DFT results

With non-SCC DFTB (tight binding), we obtain for the C3Si5(11-20) surface (R3m, No. 160) (6.4 Å slab) an E_surf of 1.34 J/m2.